With r²SCAN, we obtain for O6Ra2TaTl (1 1 0) (Fm-3m, #225) (12.0 Å thick film) (remark: doubtful: the cell isn't fully relaxed) a calculated smallest direct gap of 0.799 eV.

Calculations on O4PtTi (1 1 0) (I4_1md, #109) (13.8 Å thick film) with HSE12+SOC yield a calculated smallest direct gap of 2.428 eV.

With r²SCAN, we obtain for As3B2In2P (0 1 0) (Cm, #8) (5.6 Å thick film) a calculated smallest direct gap of 0.411 eV.

With HSE06, we obtain for As2K (1 1 0) (C2/m, #12) (13.7 Å thick film) a calculated smallest direct gap of 1.172 eV.